Simulation summary

hybrid DFT (HSE06) predicts that CrAu3 (space group Pm-3m) has a magnetic moment of 1.2 μB per atom.